First-principles data

Sb-on-Si substitutional center near the interface of SiO2 with the polar basal planes of 4H-SiC, in 4H-SiC, 1.3 Å from C-face SiO2/4H-SiC(000-1) interface 2, site coordinated by 4 C by DFT-HSE06 (remark: one site in one model; a metastable level; includes a wider rearrangement of the stack; not converged with the cell's size; this method missed its lab check) → (0/-1) charge transition level above the VBM of 4H-SiC 0.85 eV, E_C − ε(0/-1) of 4H-SiC 2.28 eV, 0/-1 CTL referenced to the VBM of amorphous SiO2 3.22 eV, (0/-1) charge transition level below the CBM of amorphous SiO2 4.25 eV
C on Si's site near the interface of Al2O3 on 4H-SiC(0001), 3.4 Å into the 4H-SiC from interface 1, the Si face, (0001), of 4H-SiC against Al2O3, at a site bonded to 4 C by DFT-HSE06 (remark: one site in one model; one charge is only metastable; this method missed its lab check) → (+1/0) charge transition level above the VBM of 4H-SiC -0.32 eV, E_C − ε(+1/0) of 4H-SiC 3.46 eV, +1/0 CTL referenced to the VBM of amorphous Al2O3 1.23 eV, (+1/0) charge transition level below the CBM of amorphous Al2O3 4.21 eV, (0/-1) charge transition level above the VBM of 4H-SiC 3.64 eV, E_C − ε(0/-1) of 4H-SiC -0.50 eV